Simulation summary

r²SCAN molecular dynamics predicts that the recoil ejection of Al from the surface of bare non-crystalline Al2O3 (1.11 nm² slab at 0 K, Al launched at 19.55 eV along the outward normal from 1.23 Å below the top atom, 4 bonds to substrate O, single run) (remark: a learned potential made the glass) has a pull-back force on Al at 4.62 fs of 4.59 eV/Å, a pull-back force on Al at 9.54 fs of 6.32 eV/Å, a pull-back force on Al at 14.04 fs of 5.47 eV/Å, a pull-back force on Al at 20.08 fs of 6.11 eV/Å, a pull-back force on Al at 27.04 fs of 2.49 eV/Å and a pull-back force on Al at 33.41 fs of 2.29 eV/Å.